DFT results

ZrSi2CGe2 (space group Cm) / RPBE (remark: doubtful) / density of states within about 0.2 eV of the Fermi energy: 0.312 states/eV per atom
ordered HfSn0.25Ge0.25Si0.5O4 (space group P-4m2), +0.75% biaxial strain parallel to (001) / PBE / V/N: 11.9 Å3/atom
Zr2GeSiO8 (space group P3), +0.75% uniaxial strain along [11-20] / CHGNet 0.3.0+D3(BJ) (machine-learned potential) / V/N: 24.2 Å3/atom
indium monobismuthide (InBi) (space group P4/nmm) / rSCAN / density of states within about 0.4 eV of the Fermi energy: 0.284 states/eV per atom